amorphous Al2O3 on amorphous In3GaZn2O8, Ga atom (bonded to 4 O at 1.85 to 1.92 Å; 4.8 Å from the defect's centre; 1.2 Å into the amorphous In3GaZn2O8 from the interface) at an O vacancy with added H (charge +3; 1.2 Å into the amorphous In3GaZn2O8 from the interface) in a stack
functional: PBEsol ΔSCF on HSE06 geometries
remark: atoms' shifts narrowly missed their lab check; one small model of the interface; includes a wider rearrangement of the stack; atoms move off their sites; the passivant doesn't stay bonded at the defect
core-level shift (CLS) of Ga 2p from its mean binding energy inside the pristine (defect-free) amorphous In₃GaZn₂O₈: 0.55 eV
initial-state contribution to the Ga 2p core-level shift relative to the mean line position inside defect-free amorphous In₃GaZn₂O₈: 0.58 eV
Ga 2p CLS, screening part (ref. mean line inside defect-free a-In₃GaZn₂O₈): -0.03 eV

amorphous In-Ga-Zn oxide (In:Ga:Zn = 1:3:2), Ga atom (neighbours O at 1.85, 1.86, 1.88, 1.89 and 2.33 Å; nearest metal Ga at 2.89 Å), defect-free, quenched sample 8
functional: r2SCAN ΔSCF
remark: not checked against measurements; a learned potential made the glass
XPS chemical shift ΔEb of the Ga 2p level relative to its mean in the defect-free film: -0.07 eV

indium gallium oxide (amorphous, 1 In per 1 Ga), nearest metal to an H on metal at an O vacancy holding one H (charge -1; with two electrons trapped on metals)
functional: r2SCAN ΔSCF
remark: not checked against measurements; a learned potential made the glass; without the cell's charged background, about 0.2 eV higher per unit of positive charge; some sites may ionize in a larger cell; some sites aren't minima in HSE06; some sites include a lasting rearrangement of the glass; most sites are probably less stable than at charge +1
avg. ΔBE(Ga 2p) (18 Ga sites, vs. mean Ga BE of the defect-free film): -0.12 eV
ΔEB(Ga 2p) relative to the Ga average in the defect-free film (minimum of 18 Ga sites): -0.74 eV
XPS binding-energy shift of Ga 2p from the gallium average in the defect-free film (highest value among 18 sites where the probed atom is Ga): 0.66 eV
Ga 2p core-level shift (CLS) from the mean Ga 2p binding energy of the defect-free film, averaged over the 14 sites with 3 O and 1 H nearest neighbours: -0.10 eV
Ga 2p core-level shift (CLS) from the mean Ga 2p binding energy of the defect-free film, averaged over the 4 sites with 4 O and 1 H nearest neighbours: -0.17 eV

amorphous In-Ga-Zn-O (In:Ga:Zn = 1:4:1), Ga atom (with a share of the trapped electrons; neighbours O at 1.83 and 1.95 Å; H at 2.14 Å; nearest metal In at 2.68 Å; 2.06 Å from the defect) at an O vacancy holding one H (charge -1; as H on metal; the missing O was bonded to 3 Ga; nearest metals Ga at 1.5 Å, Ga at 2.1 Å, Ga at 2.4 Å, Ga at 3.7 Å and Ga at 3.8 Å)
functional: r2SCAN ΔSCF
remark: not checked against measurements; a learned potential made the glass; metals trap two of the electrons, and in HSE06 such forms are almost never as stable as charge +1; without the cell's charged background, about 0.2 eV higher per unit of positive charge
XPS chemical shift ΔEb of the Ga 2p level relative to its mean in the defect-free film: -0.36 eV